Task: estimate the r2SCAN-D4/SMD//B3LYP-D4 with 12 explicit outer waters result for the conversion of [Hf(OH)₄(H₂O)₂] to [Hf(C₆H₅O₃)(OH)₃(H₂O)₂] in water with uptake of C₆H₆O₃ and release of H₂O (ligand, in any protonation state: maltolate) (remark: not checked against measurements, and ωB97M-V/SMD's mean absolute error on binding constants is 2.5 log units).
Answer: log10(Keq) at T = 25 °C 9.8

Task: estimate the ωB97M-V/C-PCM//B3LYP-D4 with no outer waters result for [Hf(OH)₄(H₂O)₂](aq) + C₉H₇NO ⇌ [Hf(C₉H₆NO)(OH)₃(H₂O)](aq) + 2 H₂O (ligand, in any protonation state: 8-hydroxyquinolinate) (remark: not checked against measurements, and ωB97M-V/SMD's mean absolute error on binding constants is 9.3 log units).
Answer: log10(Keq) at T = 25 °C 8.1